Computed values

crystal; case; method; remark; C_Q(¹⁷O) [MHz]
a-InGaZnO4 (cooling rate 3 K/ps); "O atom (bonded to 3 In and 1 Zn; 3.53 Å from the defect) at an O vacancy holding two H (charge +2; as one H on metal and a hydroxyl; the missing O was bonded to 2 In and 1 Zn; nearest metals In at 2.1 Å, Zn at 2.1 Å, In at 2.2 Å, Ga at 2.9 Å and Zn at 3.4 Å)"; HSE06 on r2SCAN geometries; "such values missed their lab check; a learned potential made the glass"; -2.81